Computed values

## interstitial F at the Σ3 (112)[1-10] symmetric tilt grain boundary in fluorite CoSi2, ground-state interstitial site, Γ = 1/1.04 atoms/nm²
r2SCAN results
remark: not checked against measurements
segregation energy from its most stable form, which pushes one Co off its site into an interstice, in bulk CoSi2 (negative if bound): -1.34 eV